DFT results

According to HSE06, Dy-substituted wurtzite GaN (8.33% cation-site substitution) (zero stress, single Ga$_{44}$Dy$_{4}$N$_{48}$ SQS, monodomain state) (remark: the same calculation in r2SCAN+rVV10 missed its lab check) has a piezoelectric constant d33 of 4.5 pm/V, a piezoelectric constant d31 of -2.1 pm/V, a piezoelectric constant d15 of -3.3 pm/V and a piezoelectric constant d33,f of a clamped film (along c) of 3.13 pm/V.

At the r²SCAN+rVV10 on rescaled PBEsol geometries level, the (7 -1 1) surface plane of cubic Cu (Fm-3m) (off-cut from (100), not reconstructed) (remark: not checked against measurements) shows a surface energy of 2.1 J/m².

According to r²SCAN+rVV10, a W atom (in F4W; bonded to 4 F, and to Ru of the surface) of reacted WF6 (split into F4W (on Al and Ru) and 2 × F (on Al and Ru)) on bare RuAl(110) (coverage 1.00 per nm²) (remark: other products may be lower) has a shortest bond length W-F of 1.84 Å, a longest bond length W-F of 2.01 Å, a bond length W-Ru (to the surface) of 2.28 Å and a height above the adsorbate-free surface's top heavy atom of 2.2 Å.

According to r²SCAN + defect scattering theory, tetragonal ZrAl$_{3}$ (I4/mmm) (D0_23 structure) (remark: not checked against measurements; this defect holds the excess only below a site fraction of about 1e-12 at 400 °C) has a residual resistivity per at.% of excess Zr (dilute limit, with Al vacancy as the compensating defect, at the 4e Al site) of 80.0 μΩ cm.

According to r²SCAN-D4//ωB97X-D3(BJ), the gas-phase dissociative electron attachment e⁻ + HfCl4(OMe2) → HfCl3(OMe2) + Cl⁻ (remark: not checked against measurements) has a thermochemical threshold energy at 0 K of 1.54 eV.

At the B3LYP-D4/C-PCM level, the cleavage of the Ge–O bond in Ge(OH)$_{3}$-OH by aqueous HCl (with 3 extra water molecules treated explicitly, 1 mol L⁻¹ preassembled etchant, via an associative pathway) (remark: this method missed its lab check) shows a Gibbs energy rise at 25 °C (between the two points that set ωB97M-V's barrier) of 21.2 kJ/mol.

According to rev-vdW-DF2//r²SCAN+rVV10, the reaction HfCp(OMe)3 → Hf(C5H5)(OMe)2* + OMe* (HfCp(OMe)3 = (cyclopentadienyl)trimethoxohafnium) on a-TiO$_{2}$ (4.1 OH/nm²) (slab cell with a surface area of 1.46 nm²) (remark: not checked against measurements; one patch of a glass that a learned potential made) has a reaction energy (from the separated reactants to the adsorbed products) of -1.43 eV.

At the r²SCAN + T-matrix and Boltzmann transport level, Ti at an interstitial site in diamond cubic Si (defect charge +1, spin moment 3 μ$_{B}$, concentration 1·10²⁰ cm⁻³, neglecting scattering by free electrons and holes) (remark: this method missed its lab check on dopants that give free carriers; leaves out scattering by the defect's spin or reorientation) shows a lattice thermal conductivity at 300 K (with only the defect's force-constant change, as if it had no mass) of 115 W/(m K).

According to r²SCAN-D4/SMD//B3LYP-D4, the aqueous cleavage of the Si-C bond of Si(OH)3-CH2SiH3 (a cluster model of SiC or SiCO) by HF with H3O⁺ (3 further explicit waters, etchant at 1 mol/L, its parts already together, dissociative path) (remark: this method missed its lab check; no saddle was found, so a constrained structure stands in for it) has a Gibbs energy of the second transition state relative to the separated reactants (Si-C breaks, 25 °C) of 130.9 kJ/mol.

According to r²SCAN on r²SCAN+rVV10 geometries, wurtzite AlN with a V_Al–O_N pair at the 180° (11-20) domain boundary (migration of an armchair inversion boundary held planar, one defect pair per 107 Å² of wall, overall charge -2, nonpolar parent-cell positions (0.333, 0.667, 0) and (-0.333, 0.333, 0)) (remark: not checked against measurements; uncorrected for its images' field, which can attract the wall) has a highest overall climb for the wall to pass the defect (easier direction) of 2.429 eV and a highest overall climb for the wall to pass the defect (harder direction) of 2.513 eV.

At the transition-state theory on HSE06-D3(BJ)//r²SCAN+rVV10 level, the reaction O-H* + RuO4 → O-RuO3(OH)* on (0001)-oriented wurtzite ZnO with a hydroxyl-terminated surface carrying 5.6 bridged OH groups/nm² (lateral cell area 1.08 nm², under 10 Pa of gas) (remark: r2SCAN+rVV10 missed its lab check on sticking probabilities; a higher saddle may lie on the way; includes a rearrangement of the surface; its electronic state is in doubt; the path was followed in a higher electronic state; the polar slab has an unscreened field) shows a Arrhenius activation energy of the reaction from the adsorbed state (250 °C) of 0.41 eV, a log10 of the rate constant of the reaction from the adsorbed state in s⁻¹ (250 °C) of 8.8 and a log10 of the forward rate per site in s⁻¹, ignoring the reverse reaction (250 °C) of 3.9.

According to r2SCAN, an In atom (neighbours O at 2.08, 2.11, 2.14, 2.15 and 2.17 Å; nearest metal Zn at 2.84 Å; 5.93 Å from the defect) at an O vacancy holding one H (charge 0; as H on metal; the missing O was bonded to 2 In and 1 Ga; nearest metals Ga at 1.7 Å, In at 2.3 Å, In at 3.3 Å, Ga at 3.5 Å and Zn at 3.7 Å) in amorphous InGaZnO$_{4}$ quenched at 270 K/ps (remark: not checked against measurements; a learned potential made the glass; this method's Ga and In couplings were 30 to 70% too small in two measured radicals; the isotropic part lacks core polarization; this form is never the stable one in HSE06) has an isotropic ¹¹⁵In hyperfine coupling of 48.1 MHz, a principal ¹¹⁵In hyperfine value (smallest in size) of 47.3 MHz, a principal ¹¹⁵In hyperfine value (middle in size) of 48.0 MHz and a principal ¹¹⁵In hyperfine value (largest in size) of 49.0 MHz.

At the r2SCAN level, an H atom (of a hydroxyl; nearest O at 1.051 and 1.40 Å; its O has In at 2.17 Å (which has 6 O), In at 2.28 Å (6 O), In at 2.46 Å (4 O)) at interstitial H (charge -1; as a hydroxyl; nearest metals Zn at 2.4 Å, Zn at 2.5 Å, In at 2.6 Å, In at 2.6 Å and In at 2.7 Å) in amorphous oxide with a metal composition of In:Ga:Zn = 2:1:3 (remark: such values missed their lab check, which had only other elements; a learned potential made the glass; metals trap two of the electrons, and in HSE06 such forms are almost never as stable as charge +1; includes a lasting rearrangement of the glass) shows a quadrupole coupling C_Q of ²H of 0.104 MHz and a field-gradient asymmetry η of 0.06.

At the r2SCAN level, cubic CoSi$_{2}$ (Fm-3m) (fluorite structure, (001)[100] shear, other stress components relaxed) shows a true shear stress (at 1.4% shear strain) of 1.42 GPa, a true shear stress (at 3.5% shear strain) of 3.45 GPa and a true shear stress (at 7% shear strain) of 5.99 GPa.

According to ωB97M-V/C-PCM//B3LYP-D4, F⁻-induced Si–O bond scission in the SiO$_{2}$ model cluster SiF$_{3}$-OSi(OH)$_{2}$F in water (1 M etchant, 3 more waters treated explicitly, associative channel) (remark: this method missed its lab check; no saddle was found, so a constrained structure stands in for it; in ωB97M-V/SMD it lies below a neighboring minimum, so is no barrier from that side) has a Gibbs energy of the first transition state relative to the separated reactants (Si-F forms, 25 °C) of 3.6 kJ/mol.

According to r²SCAN+rVV10, the non-polar Pbcn phase of HfO$_{2}$ with 9.38% of the cations replaced by Ti (0 GPa, Hf$_{29}$Ti$_{3}$O$_{64}$ quasirandom supercell, single configuration) (remark: not checked against measurements) has an energy relative to the polar Pca21 phase of 34.0 meV per formula unit.

At the optB88-vdW//rev-vdW-DF2 level, the decomposition HN(CH$_{3}$)$_{2}$* → N(CH$_{3}$)$_{2}$* + H* over Si-terminated IrSi(011), indexed with b < a < c (remark: the same calculation in rev-vdW-DF2 missed its lab check) shows an activation barrier from the adsorbed reactant of 0.79 eV and an energy of the transition state relative to the gas-phase reactant of -0.91 eV.

At the HSE06 level, a regular Al-O bond near the interface of amorphous Al2O3 on bixbyite In2O3(001) (0.4 Å into the amorphous Al2O3 from interface 1, total charge 0, reaction: Al-O + H2 → Al-H + H-O) (remark: one path at one site in one model; the bonds that change differ from those named; not checked against measurements) shows a forward barrier of 1.20 eV, a reverse barrier of 0.15 eV and a reaction energy (final less initial state) of 1.04 eV.

At the rev-vdW-DF2 level, the elementary step CH$_{3}$N(CH$_{2}$)NH$_{2}$* + * → CH$_{3}$NCH$_{2}$* + NH$_{2}$* on Mo(110) (remark: not checked against measurements) shows a reaction energy (each species adsorbed separately) of -2.33 eV.

At the rev-vdW-DF2 level, free-standing 2H-WS$_{2}$ monolayer with Hf at the W site (remark: such values missed their lab check) shows a transition level above valence band (0/-1) of 0.64 eV, a transition level below conduction band (0/-1) of 1.22 eV, a transition level relative to the vacuum level (0/-1) of -5.29 eV, a transition level above valence band (-1/-2) of 1.68 eV, a transition level below conduction band (-1/-2) of 0.19 eV and a transition level relative to the vacuum level (-1/-2) of -4.25 eV.

According to RPBE-D3//r²SCAN+rVV10, Zr(NEtMe)4 adsorbed on hydroxylated α-Al2O3(0001), with 15.3 bridging OH per nm² (coverage 0.73 × 10¹⁴ cm⁻², molecular state) (remark: not checked against measurements) has an adsorption energy (negative if bound) of -1.32 eV.

According to DD-r²SCAN, a vacancy of La in hexagonal La2O3 (P-3m1) (net spin 1 μB at charge 0 and 0 μB at charge -1, in a metastable form at charge -1) (remark: the same atoms are lower as another defect) has a transition level above valence band (0/-1) of 1.56 eV and a transition level below conduction band (0/-1) of 4.47 eV.

At the ωB97M-V/SMD//B3LYP-D4 with no outer waters level, [ZrF$_{4}$(H$_{2}$O)$_{4}$](aq) (DD-8 geometry, singlet) shows an intrinsic atomic orbital charge on Zr of 1.85 e, a mean intrinsic atomic orbital charge per F ligand of -0.61 e, a mean intrinsic atomic orbital charge per water ligand of 0.15 e and an intrinsic atomic orbital charge on the most positive H of 0.429 e.

According to HSE06, Li on Ga's site next to interstitial F in wurtzite GaN (P63mc) (in its lowest form at each charge) (remark: not checked against measurements) has a change in formation energy at a hydrostatic volume change of -1.5% (charge -2, Fermi level at the valence band top) of 196 meV, a change in formation energy at a hydrostatic volume change of +1.5% (charge -2, Fermi level at the valence band top) of -198 meV, a change in formation energy at -2% biaxial strain in the (001) plane (charge -2, Fermi level at the valence band top) of 142 meV, a change in formation energy at +2% biaxial strain in the (001) plane (charge -2, Fermi level at the valence band top) of -515 meV, a change in formation energy at -1% strain under uniaxial stress along [100] in the most favourable orientation (charge -2, Fermi level at the valence band top) of -52 meV and a change in formation energy at +1% strain under uniaxial stress along [100] in the most favourable orientation (charge -2, Fermi level at the valence band top) of -123 meV.